{"compound": "amorphous GaZnO_x (Ga/Zn = 2/1)", "system": "O atom (bonded to 2 Ga and 1 Zn; 3.19 Å from the defect) at an O vacancy holding one H (charge +1; as H on metal; the missing O was bonded to 2 Ga and 1 Zn; nearest metals Ga at 1.9 Å, Zn at 2.0 Å, Ga at 2.5 Å, Ga at 2.5 Å and Zn at 3.5 Å)", "method": "LAK on r2SCAN geometries", "remark": "such values missed their lab check; a learned potential made the glass; includes a lasting rearrangement of the glass", "quadrupole coupling C_Q of ¹⁷O [MHz]": 3.95}
{"compound": "amorphous InZnO_x (In/Zn = 1/3)", "system": "O atom (bonded to 1 In and 3 Zn; 3.87 Å from the defect) at two interstitial H from a split H2 (charge 0; as one H on metal and a hydroxyl; the metals nearest to either H are Zn at 1.6 Å, Zn at 1.7 Å, Zn at 2.5 Å, Zn at 2.5 Å and In at 2.7 Å)", "method": "DFT-r2SCAN", "remark": "such values missed their lab check; a learned potential made the glass; includes a lasting rearrangement of the glass", "quadrupole coupling C_Q of ¹⁷O [MHz]": -1.32, "field-gradient asymmetry η": 0.86}
{"compound": "amorphous Ga-Zn oxide (Ga:Zn = 1:5)", "system": "O atom (bonded to 4 Zn; 3.15 Å from the defect) at an O vacancy holding two H (charge +2; as one H on metal and a hydroxyl; the missing O was bonded to 4 Zn; nearest metals Zn at 1.9 Å, Zn at 2.0 Å, Zn at 2.4 Å, Zn at 2.7 Å and Zn at 3.5 Å)", "method": "LAK on r2SCAN geometries", "remark": "such values missed their lab check; a learned potential made the glass", "quadrupole coupling C_Q of ¹⁷O [MHz]": -2.44}
{"compound": "amorphous In-Ga oxide (In:Ga = 2:1)", "system": "O atom (bonded to 2 In and 1 Ga; 3.02 Å from the defect) at an O vacancy holding one H (charge -1; as H on metal; the missing O was bonded to 2 In and 1 Ga; nearest metals In at 1.9 Å, In at 2.0 Å, Ga at 2.8 Å, In at 3.4 Å and In at 3.4 Å)", "method": "LAK on r2SCAN geometries", "remark": "such values missed their lab check; a learned potential made the glass; it may ionize in a larger cell; metals trap two of the electrons, and in HSE06 such forms are almost never as stable as charge +1; includes a lasting rearrangement of the glass", "quadrupole coupling C_Q of ¹⁷O [MHz]": 3.12}
{"compound": "amorphous InGaO_x (In/Ga = 3/1)", "system": "O atom (bonded to 3 In; 2.37 Å from the defect) at an O vacancy with one H 2.3 Å away (charge -1; as H on metal; the missing O was bonded to 3 In; the metals nearest to the vacant site are In at 1.3 Å, In at 2.0 Å, In at 2.5 Å, In at 3.7 Å and In at 3.8 Å)", "method": "LAK on r2SCAN geometries", "remark": "such values missed their lab check; a learned potential made the glass; the structure isn't a minimum in HSE06; it may ionize in a larger cell; metals trap two of the electrons, and in HSE06 such forms are almost never as stable as charge +1", "quadrupole coupling C_Q of ¹⁷O [MHz]": 3.44}
{"compound": "amorphous 3:1:1 indium-gallium-zinc oxide", "system": "O atom (bonded to 3 In and 1 Zn; 2.65 Å from the defect) at an O vacancy with one H 2.9 Å away (charge -1; as H on metal; the missing O was bonded to 2 In, 1 Ga and 1 Zn; the metals nearest to the vacant site are Ga at 1.4 Å, In at 2.0 Å, In at 2.2 Å, Zn at 2.4 Å and Ga at 3.2 Å)", "method": "LAK on r2SCAN geometries", "remark": "such values missed their lab check; a learned potential made the glass; the structure isn't a minimum in HSE06; it may ionize in a larger cell; metals trap two of the electrons, and in HSE06 such forms are almost never as stable as charge +1", "quadrupole coupling C_Q of ¹⁷O [MHz]": -2.20}
{"compound": "amorphous 2:1:3 indium-gallium-zinc oxide", "system": "O atom (bonded to 2 In, 1 Ga and 1 Zn at 1.96 to 2.25 Å), sample 3, generated by quenching, no defect introduced", "method": "DFT-r2SCAN", "remark": "such values missed their lab check; a learned potential made the glass", "quadrupole coupling C_Q of ¹⁷O [MHz]": 1.67, "field-gradient asymmetry η": 0.73}
{"compound": "amorphous InGaO_x (In/Ga = 1/1)", "system": "O atom (bonded to 2 In and 1 Ga; 2.77 Å from the defect) at an O vacancy holding one H (charge +1; as H on metal; the missing O was bonded to 1 In and 2 Ga; nearest metals Ga at 1.6 Å, In at 2.1 Å, Ga at 2.1 Å, In at 3.5 Å and Ga at 3.7 Å)", "method": "LAK on r2SCAN geometries", "remark": "such values missed their lab check; a learned potential made the glass", "quadrupole coupling C_Q of ¹⁷O [MHz]": 5.17}